When KCoF₄ [Pnma] is calculated with r²SCAN+U, the volume is 14.6 Å³ per atom.